Crystal & Symmetry & Case & Method & Remark & Calculated band-gap energy [eV] \\
\hline
Zr3C2O & C2/m, #12 & - & DFT (r2SCAN) & - & 0.00 \\
Mn3O13P3 & P2_1/m, #11 & - & DFT (r2SCAN) & - & 0.00 \\
Cu0.5Ag1.5ZnSiS4 & Pc, #7 & random solid solution & hybrid DFT (HSE06) & - & 2.92 \\
Bi0.7La1.3Sn2O7 & Fd-3m, #227 & random solid solution & hybrid DFT (HSE06) & The cell didn't keep the structure that is given, since the atoms of one kind of site moved 0.21 Å together, so its values are those of a distorted form & 4.32 \\